Simulation summary

* ZrTiSi [#129], neutral Zr-on-Ti antisite defect, 24-site supercell, all Δμ = 0 relative to the elemental phases: SevenNet-l3i5 (machine-learned potential) defect formation enthalpy ΔHf 0.49 eV
* (010)-oriented LiNd2O3H surface [#71], 3.6 Å thick: DFT (PBEsol) electron affinity χ 2.72 eV
* ZrTiO4 (zirconium titanate) [#113], (100)-oriented surface, 9.4 Å thick: rigid-ion Morse (force field) γ_surf 2.12 J/m2
* Ni6Co2Cu3Al [#71]: r2SCAN meta-GGA (remark: doubtful: it includes the strain energy of another functional's geometry) Ni6Cu5Al–Ni6Co5Al mixing energy (Immm endmembers as reference) 22.58 meV atom⁻¹
* SrZrPdTe3 [P21/m], Fe substituting for Pd, 1 in 4: DFT-LDA (remark: doubtful: it includes the strain energy of another functional's geometry) ΔE_sub 1.58 eV
* LuFe2Si2 [I4/mmm], (100) surface, 3.9 Å film: HSE06 hybrid DFT electronic density of states near the Fermi level (within about 0.2 eV) 0.215 states/eV per atom, near-EF spin polarization 61.63 %, maximum local spin moment 2.627 Bohr magnetons
* RbCaVCl6 [#149]: PET-OMat-S (machine-learned potential) bulk modulus K 14 GPa
* orthorhombic gadolinium aluminate, Zn-for-Al substitution, on 1 of 8 sublattice sites: DFT (PBEsol) (remark: doubtful) total magnetic moment per cell 56.99 Bohr magnetons
* CaAlGeO4F [#15]: DFT (PBEsol) static dielectric constant 10.0
* Nb5Ag [#10]: r2SCAN meta-GGA cell parameter a 4.673 Å, lattice parameter b 3.377 Å, unit-cell parameter c 7.156 Å, ρ 8.902 g/cc, average nearest-neighbor distance 2.798 Å, average distance from Ag to its 14 nearest neighbors 3.049 Å
* (001)-oriented SnGe2 surface [#74], H-terminated 9.0 Å slab: HSEsol (remark: doubtful: this k-mesh is coarse for a metal) IP 4.58 eV
* (110)-oriented WIr2Al surface [#123], 10.0 Å thick: SCAN+rVV10 E_vac − EF 5.01 eV
* Ti5Sb [Cmmm], (010) surface, 13.0 Å film: r2SCAN+SOC γ_surf 2.26 J/m2
* TiV2, (110) film, about 9 Å thick, with Hf for the outermost Ti: DFT (PBEsol) E_vac − EF 4.48 eV
* IrCoPtAl [P4mm], (110) surface, 7.8 Å film: HSE06 hybrid DFT theoretical bandgap 0.00 eV
* WMoSiGe3 [#8], neutral W vacancy, cell size N_atoms = 36: DFT (PBEsol) electronic density of states near the Fermi level (within about 0.4 eV) 0.202 states/eV per atom
* Sr3PtSn3 [#2], neutral Sr vacancy (15-fold site), 28-site supercell, all Δμ = 0 relative to the elemental phases: DFT (PBEsol) defect formation enthalpy ΔHf 2.89 eV
* Y6ZnTe3S2 [#12]: BEEF-vdW electronic density of states near the Fermi level (within about 0.4 eV) 0.446 states/eV per atom
* ScS [P63/mmc], (10-10) surface, 12.3 Å film: DFT-LDA (remark: doubtful: it includes the strain energy of another functional's geometry) γ_surf 1.15 J/m2
* Ba2CuGe3 [#69], neutral Ge vacancy (site 1 of 2), 24-site supercell, all Δμ = 0 relative to the elemental phases: r2SCAN meta-GGA defect formation enthalpy ΔHf 1.96 eV
* Pt3ZnPb2 [Cmcm]: r2SCAN meta-GGA ρ 14.66 g/cc, average nearest-neighbor distance 2.664 Å, cell parameter a 11.83 Å, lattice parameter b 7.337 Å, unit-cell parameter c 5.559 Å, average distance from Pb to its 6 nearest neighbors 2.833 Å
* Cu2CdSnTe4 [I-42m], Se substituting for Te, 1 in 16: HSE06 hybrid DFT (remark: doubtful: it includes the strain energy of another functional's geometry) ΔE_sub -0.20 eV
* 4H-SnS2 [P63mc], Cd substituting for Sn, 1 in 18: r2SCAN+D3(BJ) cell parameter a 3.665 Å, unit-cell parameter c 11.84 Å, mean dopant-site bond length (CN = 6) 2.617 Å, volumetric strain based on volume per atom -0.414 %
* AsSeCl [#186], 2D form, 5-layer-thick film: r2SCAN+D3(BJ) (remark: doubtful) E_vac − EF 7.03 eV
* wolframite-type ScTaO4 [P2/c], Y substituting for Sc, 1 in 4: HSE06 hybrid DFT theoretical largest eigenvalue gap in the neighborhood of the Fermi level 5.820 eV, theoretical E_LUMO − E_HOMO 5.820 eV
* In4Ga3BP8 [#3], neutral O interstitial, 32-site supercell, all Δμ = 0 relative to the elemental phases: r2SCAN meta-GGA defect formation enthalpy ΔHf -2.20 eV
* Cu3VSe2Te2 [Cmm2], neutral Cu-on-Te antisite, 32-atom cell: r2SCAN+rVV10 theoretical E_LUMO − E_HOMO 0.191 eV
* MgPd6Ag5 [Cmmm]: PET-MAD-S 1.6 (machine-learned potential) (remark: without LO-TO splitting) highest Γ-point phonon frequency 238 cm⁻¹
* α-cristobalite germania [#92], Cd-for-Ge substitution, with 12.5% cadmium: PBEsol+D3(BJ) total magnetic moment per cell 2 Bohr magnetons, maximum local spin moment 0.260 Bohr magnetons
* (100)-oriented Ni2HfGe2 surface [#129], 7.5 Å thick: r2SCAN+rVV10 E_vac − EF 4.42 eV
* PdAuO2 [#194]: DFT (PBEsol) electronic density of states near the Fermi level (within about 0.4 eV) 0.587 states/eV per atom
* Na2NiPbO4 [#10], neutral Na vacancy (site 1 of 2), cell size N_atoms = 32: HISS theoretical largest eigenvalue gap in the neighborhood of the Fermi level 1.607 eV, theoretical E_LUMO − E_HOMO 0.000 eV, total magnetic moment per cell 7 Bohr magnetons, maximum local spin moment 1.773 Bohr magnetons